| Compound | Space group | Case | Functional | Remark | Result |
|---|---|---|---|---|---|
| HfAg2SO6 | R3 | - | SevenNet-l3i5 (machine-learned potential) | - | elastic constant C11 -168.6 GPa; elastic constant C12 302.6 GPa; elastic constant C13 13.00 GPa; elastic constant C33 58.11 GPa; elastic constant C44 -191.3 GPa |
| CuScTe2 | R-3m | - | MACE-MPA-0 (machine-learned potential) | - | elastic constant C11 79.26 GPa; elastic constant C12 43.73 GPa; elastic constant C13 44.00 GPa; elastic constant C33 107.0 GPa; elastic constant C44 -8.21 GPa |
| Zn2AuLiGe | I4mm | - | PET-OMat-S (machine-learned potential) | - | elastic constant C11 37.99 GPa; elastic constant C12 64.40 GPa; elastic constant C13 50.73 GPa; elastic constant C33 158.8 GPa; elastic constant C44 12.86 GPa |
| CrNb8 | I4/mmm | - | PET-OMat-S (machine-learned potential) | - | elastic constant C11 235.2 GPa; elastic constant C12 143.3 GPa; elastic constant C13 144.6 GPa; elastic constant C33 239.6 GPa; elastic constant C44 -2.94 GPa |
| VAuF6 | R-3 | on the lattice of AgVF6 | PBEsol | - | elastic constant C11 14.68 GPa; elastic constant C12 13.73 GPa; elastic constant C13 13.48 GPa; elastic constant C33 26.73 GPa; elastic constant C44 -3.73 GPa |
| Li2O | P4_2/mnm | - | rigid-ion Morse (force field) | - | elastic constant C11 73.89 GPa; elastic constant C12 95.43 GPa; elastic constant C13 83.08 GPa; elastic constant C33 222.9 GPa; elastic constant C44 30.97 GPa |
| PuCl3 | P63/mmc | - | PBEsol | doubtful: the cell is unstable against strain in DFT | elastic constant C11 45.26 GPa; elastic constant C12 101.2 GPa; elastic constant C13 34.64 GPa; elastic constant C33 145.8 GPa; elastic constant C44 14.17 GPa |
| IrAgS2 | P-3m1 | on the lattice of NaIrS2 | MACE-MPA-0+D3(BJ) (machine-learned potential) | - | elastic constant C11 166.7 GPa; elastic constant C12 77.36 GPa; elastic constant C13 66.57 GPa; elastic constant C33 97.43 GPa; elastic constant C44 -18.18 GPa |
| TiZnH6 | Fm-3m | - | PBEsol | doubtful: the cell is unstable against strain in DFT | elastic constant C11 118.1 GPa; elastic constant C12 18.05 GPa; elastic constant C44 -11.66 GPa |
| PtFeSi | P6_3/mmc | - | PET-OMat-S (machine-learned potential) | doubtful: the cell is unstable against strain in DFT | elastic constant C11 179.5 GPa; elastic constant C12 262.0 GPa; elastic constant C13 96.34 GPa; elastic constant C33 204.8 GPa; elastic constant C44 24.15 GPa |
| LaP2 | Fm-3m | - | HSEsol | doubtful: the cell is unstable against strain in DFT | elastic constant C11 -40.23 GPa; elastic constant C12 112.1 GPa; elastic constant C44 24.03 GPa |
| NiGe | Pm-3m | - | CHGNet 0.3.0 (machine-learned potential) | doubtful: it relaxed to a cell whose proportions differ from the given one's by over 8% | elastic constant C11 154.8 GPa; elastic constant C12 160.0 GPa; elastic constant C13 143.9 GPa; elastic constant C33 212.3 GPa; elastic constant C44 11.30 GPa |